Simulation summary

We ran r2SCAN meta-GGA on KAgTe (P6_3/mmc) and found that its hole mass (harmonic mean over directions) is 0.182 m_e.